According to HSE06, a substitutional Co impurity at the Fe site (site 1 of 5) in monoclinic Fe11Si in C2/m (substitution level 1/33) (remark: doubtful: it includes the strain energy of another functional's geometry) has a substitutional energy of -0.7 eV.
According to HISS, a substitutional W impurity at the Te site in cubic Ba2MgTeO6 in Fm-3m (substitution level 1/4) has a calculated maximum gap around the Fermi energy of 5.813 eV and a calculated HOMO-LUMO energy gap ΔEHL of 5.813 eV.
At the HSE06 level, Ge substituting for B (site 1 of 2) in Fe2B2O5 in P-1 (1 in 8) shows a net μ_spin per cell of 33 Bohr magnetons and a largest atomic spin magnetic moment of 3.788 Bohr magnetons.
At the PBEsol level, the monoclinic Ba2SnTe3(001) surface in C2/c (18.1 Å slab) shows an electron affinity of 2.5 eV.
At the PBEsol level, a substitutional Fe impurity at the Al site in beta-AgAlO2 (substitution level 1/8) shows a net μ_spin per cell of 5 Bohr magnetons and a largest atomic spin magnetic moment of 3.651 Bohr magnetons.
According to LDA, orthorhombic Ti3CN2 in Cmcm (remark: doubtful: it includes the strain energy of another functional's geometry) has a ΔEf of -1.8 eV atom⁻¹.
At the HSE06+D3(BJ) level, a substitutional vanadium impurity at the S site in monoclinic SO3 in P2_1/c (substitution level 1/8) shows a calculated maximum gap around the Fermi energy of 2.370 eV, a calculated HOMO-LUMO energy gap ΔEHL of 2.297 eV, a net μ_spin per cell of 1 Bohr magnetons and a largest atomic spin magnetic moment of 0.729 Bohr magnetons.
According to r2SCAN+D3(BJ), an isolated sheet of triclinic NbOBr2 in P-1 (2 monolayers) (remark: doubtful) has a mh* (harmonic average over directions) of 5.183 m_0.